Computed values

| Compound | Space group | Theory | Result | experiment |
|---|---|---|---|---|
| LiAlCl4 (lithium tetrachloroaluminate) | P-42c, tetragonal | time-dependent LDA | main EELS peak energy (TDDFT) 19.7 eV | - |
| Cs2TeS3 | P21/c | HSE | theoretical energy gap 3.3 eV | - |
| KAl(CN2)2 | I4/mcm, tetragonal | r²SCAN | theoretical energy gap 4.1 eV | - |
| BaPb2S3 | I4/mmm | r²SCAN+rVV10 | atomic volume 28 Å^3/atom | - |
| MgHfH4 | R-3m, rhombohedral | GGA-PBEsol | magnetization M 0.0 μ_B/atom | - |
| tetragonal calcium tungstate | - | GGA-PBEsol | D_calc 6.23 g/cc | density 6.06 g/cm³ (phosphor) |
| MgZn12 | P6/mmm, hexagonal | r²SCAN | atomic volume 15 Å^3/atom | - |
| K2Au3BH4 | P3 | r²SCAN+rVV10 | formation enthalpy -0.3 eV per atom | - |